Simulation summary

formula & space group & functional & electron effective mass [mₑ] \\
\hline
Pb3SnS2Te2 & Cm, No. 8 & r2SCAN meta-GGA & 0.20 \\